DFT results

When CH3NHC/Ru(0001) is calculated with rev-vdW-DF2, the minimum bond length from adsorbed-species carbon to surface ruthenium is 1.99 Å, the minimum bond length from adsorbed-species nitrogen to surface ruthenium is 2.28 Å, the max. C-N bond length (adsorbate) is 1.47 Å, the internal N-H bond length of the adsorbate is 1.02 Å and the internal C-H bond length of the adsorbate is 1.10 Å.